First-principles data

| crystal | space group | system | theory | isotropic HFCC for ¹³C [MHz] | ¹³C anisotropic hyperfine parameter b (A∥ = a + 2b) [MHz] | integrated spin magnetization in the atom's Voronoi volume [electrons] |
|---|---|---|---|---|---|---|
| 4H-silicon carbide | - | vanadium replacing Si next to P replacing Si, 4H polytype, charge +1, spin 1/2, on the quasi-cubic site of Si and the quasi-cubic site of Si, about C1 symmetry, nucleus: C with 3 Si at 1.87 to 1.89 Å and 1 V at 1.95 Å, 1.95 Å from the atom with the most spin | DD-PBE0 on HSE06 geometries | -16.8 | 0.82 | -0.018 |
| carbon | Fd-3m, #227 | substitutional S next to substitutional N (S_{C}–N_{C}), charge +2, spin 1/2, about C3v symmetry, nucleus: C with 4 C at 1.52 to 1.55 Å, 4.26 Å from the atom with the most spin, mean of 3 alike | DD-PBE0 on HSE06 geometries | 15.6 | 2.21 | 0.019 |